crystal, theory, result
Ga0.3125In0.6875As–Al0.6875In0.3125As heterointerface on a (001) In0.625Al0.375As substrate, HSE06 + SOC, barrier height for electrons going from Ga0.3125In0.6875As to Al0.6875In0.3125As 0.884 eV; barrier height for holes going from Ga0.3125In0.6875As to Al0.6875In0.3125As 0.269 eV; calculated band gap of Ga0.3125In0.6875As 0.464 eV; calculated band gap of Al0.6875In0.3125As 1.62 eV
In0.5625Al0.1875Ga0.25As–GaSb0.75As0.25 heterointerface on a (001) InP substrate, HSE06 + SOC, barrier height for electrons going from In0.5625Al0.1875Ga0.25As to GaSb0.75As0.25 0.468 eV; barrier height for holes going from In0.5625Al0.1875Ga0.25As to GaSb0.75As0.25 -0.715 eV; calculated band gap of In0.5625Al0.1875Ga0.25As 0.882 eV; calculated band gap of GaSb0.75As0.25 0.634 eV
InSb0.125As0.875–InP heterointerface on a (001) InAs substrate, HSE06 + SOC, barrier height for electrons going from InSb0.125As0.875 to InP 0.452 eV; barrier height for holes going from InSb0.125As0.875 to InP 0.420 eV; calculated band gap of InSb0.125As0.875 0.136 eV; calculated band gap of InP 1.01 eV
InAs/In0.625Al0.375As on In0.81Al0.19As(001), HSE06 + SOC, barrier height for electrons going from InAs to In0.625Al0.375As 0.491 eV; barrier height for holes going from InAs to In0.625Al0.375As 0.235 eV; calculated band gap of InAs 0.313 eV; calculated band gap of In0.625Al0.375As 1.04 eV